Task: estimate the PBE0-D3(BJ) on r²SCAN+rVV10 geometries result for the reaction Nb-O + H2S → Nb-SH + H-O of one molecule with one Nb-O bond in amorphous Nb2O5 (at one 1.83 Å bond picked for a low product, with the attacked Nb bonded to 5 O, and the leaving O to 2 Nb at an angle of 109° to the bond) (remark: not checked against measurements; a learned potential made the glass; the search is unsure in glasses with a metal).
Answer: insertion energy of the intact molecule from the gas phase to a site beside the bond in the empty glass -0.27 eV

Task: estimate the HSE06 + one-dimensional multiphonon theory result for N on O's site in monoclinic ZrO2 [P21/c] (on the O site with 3 Zr neighbours at a mean 2.09 Å, net spin 1 μB at charge +2 and 0 μB at charge +1, in a metastable form at charge +2) (remark: one charge is never the lowest (negative U); other routes probably dominate; such values missed their lab check badly, and real capture can be far faster).
Answer: direct nonradiative multiphonon electron capture cross section at T = 300 K, initial charge state +2 1.1e-23 cm², direct nonradiative multiphonon electron capture cross section at T = 150 K, initial charge state +2 1.4e-24 cm², direct nonradiative multiphonon electron capture cross section at T = 450 K, initial charge state +2 1.6e-22 cm², direct multiphonon rate coefficient for electron capture at T = 300 K into the defect with initial charge q = +2 7e-17 cm³/s and Eσ for electron capture near 300 K, initial charge state q = +2 0.14 eV

Q: What does LAK on r²SCAN geometries give for AlAs (F-43m) with Se on 3.12% of the As sites (6.8×10²⁰ cm⁻³) (periodic array of neutral dopants, at the undoped r2SCAN lattice, no spin-orbit coupling) (remark: not checked against measurements)?
A: The ratio of free-electron concentration to dopant concentration is 1.

Task: estimate the CCSD(T)//ωB97X-D3(BJ) result for gaseous GeMe2(OMe)2 (name: dimethoxydimethylgermane) (remark: not checked against measurements).
Answer: first vertical ionization energy 9.98 eV and ionization energy (adiabatic) 9.22 eV

Task: estimate the DFT-HSE06 result for N replacing O in HZO (HfZrO4) [Pc] (O position, neighbour shell 2 Hf + 2 Zr averaging 2.19 Å, spin moment 0 μB at q = +7, 1 μB at q = +6, metastable at q = +6) (remark: it has rearranged away from the named sites; one charge is never the lowest (negative U); an unsure charge correction; a lower structure may be missing; the host also self-traps holes; such barriers missed their lab check, and real ones can be far lower).
Answer: ΔEb for hole capture, q = +6 (classical, from potential energy curves along the configuration coordinate) 1.56 eV

Task: estimate the DFT-r2SCAN result for a complex of P replacing Ge and a vacant Ge site in alpha-quartz germania (net charge -3 e).
Answer: net atomic charge from Bader analysis for one O atom 1.9 Å from the center of the defect -1.48 e, net atomic charge from Bader analysis for one O atom 2.2 Å from the center of the defect -1.23 e, net atomic charge from Bader analysis for one O atom 2.9 Å from the center of the defect -1.23 e, net atomic charge from Bader analysis for one O atom 3.1 Å from the center of the defect -1.23 e, net atomic charge from Bader analysis for one Ge atom 3.2 Å from the center of the defect 2.43 e and net atomic charge from Bader analysis for one Ge atom 3.4 Å from the center of the defect 2.50 e

Q: What does HSE06 ΔSCF on r²SCAN+rVV10 geometries give for a C atom (in C5H2F6O2; bonded to 3 F and C; C-F 1.33 to 1.36 Å, C-C 1.54 Å) of reacted hexafluoroacetylacetone (enol) (inserted into a surface Si-Si bond) on Si(100)-(2×1):F with F–Si–Si–F dimers (adsorption density 0.85 nm⁻²) (remark: not checked against measurements; other products may be lower)?
A: The ΔBE(C 1s) vs. Hhfac(g) (C bonded to 3 F and C, heavy neighbors at 1.34, 1.34, 1.34, 1.52 Å) is -1.30 eV.

Q: What does ωB97M-V/SMD//B3LYP-D4 give for the first intermediate in the aqueous oxidation of the Si-Si bond of Si(OH)3-SiH2PH2 (a cluster model of phosphorus-doped silicon) by peracetic acid (3 further explicit waters, etchant at 1 mol/L, multistep oxidation; at this point: adduct)?
A: The Wiberg bond order between the central Si and the leaving Si is 0.81, the charge of the central Si in Knizia's intrinsic atomic orbital scheme is 1.51 e and the intrinsic atomic orbital (IAO) charge of the departing silicon is 0.28 e.

Task: estimate the r²SCAN+rVV10 result for co-substituted layered hexagonal Al0.75Sc0.25N (no buckling allowed) with Be at a cation fraction of 2.08% and O at an anion fraction of 2.08% (fully relaxed, single Al35Sc12BeN47O SQS) (remark: not checked against measurements).
Answer: ΔE vs. wurtzite (B4) 116.9 meV per formula unit

Task: estimate the PBE0-D3(BJ) on r²SCAN+rVV10 geometries result for the reaction Se-Se + HBr → Se-Br + H-Se of one molecule with one Se-Se bond in non-crystalline GeSe2 (d(Se–Se) = 2.35 Å for a single typical bond, attacked Se: 1 Se, 1 Ge, leaving Se: 1 Se, 1 Ge, 91° to the bond) (remark: the same calculation in r2SCAN+rVV10 missed its lab check on reaction energies; a learned potential made the glass; includes a lasting rearrangement of the glass).
Answer: reaction energy relative to the gas-phase molecule and the pristine glass (negative = exothermic) 0.16 eV

Q: What does r²SCAN ΔSCF on r²SCAN+rVV10 geometries give for a C atom (in C2H5; bonded to 3 H and C) of reacted AlEt3 (split into C4H10AlCl (with Cl from the slab, with no bond to the surface) and C2H5 (on Si)) on Si0.5Ge0.5(100)-(2×1):Cl with one Cl per dimer atom (adsorption density 0.82 nm⁻²) (remark: not checked against measurements; one random arrangement of the alloy; other products may be lower)?
A: The EB(C 1s) − EB(C 1s of C bonded to 3 H and C in gaseous AlEt3) is -0.63 eV, the ΔEIS(C 1s) vs. C bonded to 3 H and C in gaseous AlEt3 is 1.08 eV and the screening-induced part of the C 1s core-level shift relative to the C bonded to 3 H and C in free Al(C2H5)3 molecules is -1.71 eV.

Task: estimate the RPBE//rev-vdW-DF2 result for the reaction HCl* → Cl* + H* on Si-terminated NbSi2(10-12) precovered with 13.7 O per nm² (1.53 nm² cell) (remark: the layer has a lower arrangement that the search missed; the surface itself rearranges; counts from the reactant's rearranged layer; the top may be too high, as its layer is in a higher form than the reactant's; may include a further rebuilding of the surface; a lower path, on which other bonds change too, may exist; any barrier to entering the layer is left out; no saddle, as the path falls straight to the products).
Answer: E_max of the proposed path vs. gas-phase reactant 0.19 eV